Calculated properties

hexagonal Hf4AlC2Sb [#187]
functional: r2SCAN
elastic stiffness constant C11: 247 GPa
elastic stiffness constant C12: 95.6 GPa
elastic stiffness constant C13: 89.6 GPa
elastic stiffness constant C33: 274 GPa
elastic stiffness constant C44: 108 GPa

cubic MgCr2O4 [#227]
functional: r2SCAN+U
elastic stiffness constant C11: 258 GPa
elastic stiffness constant C12: 152 GPa
elastic stiffness constant C44: 98.1 GPa

orthorhombic Ca5Sb4 [#64]
functional: r2SCAN+rVV10
elastic stiffness constant C44: 17.8 GPa
elastic stiffness constant C55: 29.1 GPa
elastic stiffness constant C66: 10.7 GPa

YAl11 [I41/amd]
functional: r2SCAN
elastic stiffness constant C11: 116 GPa
elastic stiffness constant C12: 79.5 GPa
elastic stiffness constant C13: 60.9 GPa
elastic stiffness constant C33: 118 GPa
elastic stiffness constant C44: 23.8 GPa
elastic stiffness constant C66: 20.4 GPa

monoclinic Sr3Au4P2 [#12]
functional: r2SCAN
elastic stiffness constant C46: -2.2 GPa

monoclinic Fe2VS3 [#11]
functional: r2SCAN+rVV10
elastic stiffness constant C46: 22.2 GPa

monoclinic La4PNSe2 [#10]
functional: r2SCAN+rVV10
elastic stiffness constant C44: 62.2 GPa
elastic stiffness constant C55: 61.9 GPa
elastic stiffness constant C66: 47.0 GPa
elastic stiffness constant C15: -21.9 GPa
elastic stiffness constant C25: 21.6 GPa
elastic stiffness constant C35: 0.0 GPa

monoclinic Zr6C2ON3 [#12]
functional: r2SCAN
elastic stiffness constant C44: 172 GPa
elastic stiffness constant C55: 169 GPa
elastic stiffness constant C66: 152 GPa
elastic stiffness constant C15: -19.6 GPa
elastic stiffness constant C25: 29.9 GPa
elastic stiffness constant C35: 3.2 GPa

triclinic Sb4O2S3 [#2]
functional: r2SCAN+rVV10
elastic stiffness constant C11: 76.6 GPa
elastic stiffness constant C12: 6.9 GPa
elastic stiffness constant C13: 12.9 GPa
elastic stiffness constant C22: 40.5 GPa
elastic stiffness constant C23: 14.2 GPa
elastic stiffness constant C33: 15.7 GPa

CrB-type CaSi
functional: r2SCAN
elastic stiffness constant C44: 39.5 GPa
elastic stiffness constant C55: 54.4 GPa
elastic stiffness constant C66: 36.2 GPa

hexagonal Ti4AuGeC2 [#187]
functional: r2SCAN
elastic stiffness constant C11: 296 GPa
elastic stiffness constant C12: 112 GPa
elastic stiffness constant C13: 97.0 GPa
elastic stiffness constant C33: 320 GPa
elastic stiffness constant C44: 72.7 GPa

La2Pd4GaAl [P-3m1]
functional: r2SCAN
elastic stiffness constant C11: 157 GPa
elastic stiffness constant C12: 81.0 GPa
elastic stiffness constant C13: 64.1 GPa
elastic stiffness constant C33: 109 GPa
elastic stiffness constant C44: 26.2 GPa
elastic stiffness constant C14: 1.6 GPa